LC-ωPBE-D3(BJ)/SMD//B3LYP-D4 predicts that the aqueous cleavage of the Ge-N bond of GeF3-NHGe(OH)3 (a cluster model of the oxidised surface of a nitride of Ge) by HF2⁻ (3 further explicit waters, etchant at 1 mol/L, associative path) (remark: this method missed its lab check) has a free energy of the pre-reaction complex with respect to the isolated reactants at 25 °C of 19.5 kJ mol⁻¹, an activation free energy from the separated reactants to the first transition state (Ge–O bond formation) at 25 °C of 21.4 kJ mol⁻¹, a free-energy difference at 25 °C (first intermediate, an adduct, minus separated reactants) of -19.0 kJ mol⁻¹, a Gibbs free energy of the second intermediate (adduct) relative to the separated reactants at 25 °C of -16.3 kJ mol⁻¹, a relative free energy of TS3 (2 H transfers, 25 °C, isolated reactants = 0) of -17.2 kJ mol⁻¹ and a free energy of adduct intermediate IM3 with respect to the isolated reactants at 25 °C of -27.6 kJ mol⁻¹.

r2SCAN-D4/SMD//B3LYP-D4 gives aqueous H₂O₂ with NH₃ oxidizing the Si-Si bond of the Si native-oxide model cluster SiH(OSiH₃)(SiH₃)-SiH₃ (nonconcerted oxidation, 3 additional explicit H₂O, 1 M preformed etchant complex) (remark: this method missed its lab check) a free energy of the pre-reaction complex with respect to the isolated reactants at 25 °C of 31.8 kJ mol⁻¹, a relative Gibbs energy of the intermediate adduct (25 °C, separated reactants taken as zero) of 25.2 kJ mol⁻¹, a G(TS2) − G(separated reactants) for Si–O bond making, Si–Si and O–O bond breaking and H transfer at 25 °C of 11.0 kJ mol⁻¹ and a relative Gibbs energy of the post-reaction complex (25 °C, separated reactants as zero) of -501.1 kJ mol⁻¹.

ωB97M-V/SMD//B3LYP-D4 predicts that the aqueous cleavage of the Si-N bond of Si(NH2)3-N(SiH3)2 (a cluster model of silicon nitride) by water (helped by acetic acid) (3 further explicit waters, etchant at 1 mol/L, associative path) (remark: this method missed its lab check) has a free energy of the pre-reaction complex with respect to the isolated reactants at 25 °C of 3.2 kJ mol⁻¹, a free-energy difference at 25 °C (first intermediate, an adduct, minus separated reactants) of 4.7 kJ mol⁻¹, a Gibbs free energy of the second intermediate (adduct) relative to the separated reactants at 25 °C of 0.3 kJ mol⁻¹, a TS3 free energy referenced to the free reactants (H transfer, 25 °C) of 13.1 kJ mol⁻¹, a free energy of adduct intermediate IM3 with respect to the isolated reactants at 25 °C of 5.5 kJ mol⁻¹ and a Gibbs free energy change at 25 °C on going from the separated reactants to transition state 4 (breaking of the Si-N bond) of 6.1 kJ mol⁻¹.

ωB97M-V/SMD//B3LYP-D4 gives the aqueous reaction in which H₂O₂ combined with HCl oxidizes the silicon–silicon bond of SiH(SiH₃)F-SiH₃ (a molecular model of silicon) (nonconcerted oxidation, 3 additional explicit H₂O, 1 M preformed etchant complex) (remark: this method missed its lab check) a free energy of the pre-reaction complex with respect to the isolated reactants at 25 °C of 8.3 kJ mol⁻¹, a relative Gibbs energy of the intermediate adduct (25 °C, separated reactants taken as zero) of 64.9 kJ mol⁻¹, a Gibbs energy of the second transition state relative to the separated reactants (2 Si-O bonds form, Si-Si breaks, O-O breaks and H transfer, 25 °C) of 97.1 kJ/mol and a relative Gibbs energy of the post-reaction complex (25 °C, separated reactants as zero) of -513.8 kJ mol⁻¹.

LC-ωPBE-D3(BJ)/SMD//B3LYP-D4 gives the aqueous oxidation of the Si-P bond of SiH2(OH)-PH2 (a cluster model of phosphorus-doped silicon) by H2O2 with HF (nonconcerted oxidation, 3 additional explicit H₂O, 1 M preformed etchant complex) (remark: this method missed its lab check) a free energy of the pre-reaction complex with respect to the isolated reactants at 25 °C of 19.3 kJ mol⁻¹, a first transition-state Gibbs energy referenced to infinitely separated reactants (silicon–oxygen bond formation and 2 hydrogen transfers, 25 °C) of 44.2 kJ mol⁻¹, a relative Gibbs energy of the intermediate adduct (25 °C, separated reactants taken as zero) of 44.8 kJ mol⁻¹, a Gibbs free energy of TS2 relative to the free reactants at 25 °C (P–O forms, Si–P breaks, O–O breaks and 3 H transfers) of 112.4 kJ mol⁻¹ and a relative Gibbs energy of the post-reaction complex (25 °C, separated reactants as zero) of -421.8 kJ mol⁻¹.

LC-ωPBE-D3(BJ)/SMD//B3LYP-D4 predicts that the aqueous hydrolysis of the Si-N bond of Si(OSiH₃)(NH₂)₂-NHSiH₃ (SiON cluster model) assisted by NH₃ (3 additional explicit water molecules, 1 M etchant, associative mechanism) (remark: this method missed its lab check) has a free energy of the pre-reaction complex with respect to the isolated reactants at 25 °C of 24.1 kJ mol⁻¹, an activation free energy from the separated reactants to the first transition state (Si–O bond formation) at 25 °C of 49.6 kJ mol⁻¹, a free-energy difference at 25 °C (first intermediate, an adduct, minus separated reactants) of 44.2 kJ mol⁻¹, a Gibbs free energy of the second intermediate (adduct) relative to the separated reactants at 25 °C of 42.4 kJ mol⁻¹, a free energy of adduct intermediate IM3 with respect to the isolated reactants at 25 °C of -8.3 kJ mol⁻¹ and a relative Gibbs energy of TS4 (hydrogen transfer, 25 °C, separated reactants taken as zero) of 41.1 kJ mol⁻¹.

ωB97M-V/C-PCM//B3LYP-D4 predicts that the cleavage of the Si(OH)₂-Si backbond by NH₂O⁻ in water on an edge of the H-capped Si10 cage model of Si(100) (3 additional explicit water molecules, 1 M etchant, associative mechanism) (remark: this method missed its lab check) has a free energy of the pre-reaction complex with respect to the isolated reactants at 25 °C of -38.2 kJ mol⁻¹, an activation free energy from the separated reactants to the first transition state (Si–O bond formation) at 25 °C of 4.6 kJ mol⁻¹, a free-energy difference at 25 °C (first intermediate, an adduct, minus separated reactants) of -20.8 kJ mol⁻¹, a Gibbs free energy of the second intermediate (bond cleaved, new group on the central atom) relative to the separated reactants at 25 °C of -49.6 kJ mol⁻¹, a TS3 free energy referenced to the free reactants (H transfer, 25 °C) of -25.2 kJ mol⁻¹ and a relative Gibbs energy of the post-reaction complex (25 °C, separated reactants as zero) of -103.4 kJ mol⁻¹.